Computed values

amorphous In-Ga-Zn-O (In:Ga:Zn = 4:1:1), undefected host, quenched structure no. 6; r²SCAN ΔSCF (remark: such values missed their lab check; a learned potential made the glass); avg. O 1s − In 3d BE separation shift (sample minus In2O3 crystal): 0.03 eV; shift in mean XPS binding energy difference (O 1s − Ga 2p), referenced to crystalline β-phase Ga2O3: -0.45 eV; avg. O 1s − Zn 2p BE separation shift (sample minus ZnO crystal): -0.49 eV